DFT results

Q: What does PBEsol give for TiCrN (space group P3m1)?
A: The atomic volume is 10.6 Å³/atom.

Q: What does PET-OMat-S (machine-learned potential) give for In<sub>2</sub>NSb (space group R3m) (+0.75% uniaxial strain parallel to [11-20])?
A: The atomic volume is 24.7 Å³/atom.

Task: estimate the r2SCAN+D3(BJ) result for LuOBiS<sub>2</sub> (space group P4/nmm).
Answer: atomic volume 20.7 Å³/atom

Task: estimate the MACE-MPA-0 (machine-learned potential) result for Ce<sub>4</sub>AuPdCu<sub>2</sub> (space group Pmmm) (1 GPa).
Answer: atomic volume 21.1 Å³/atom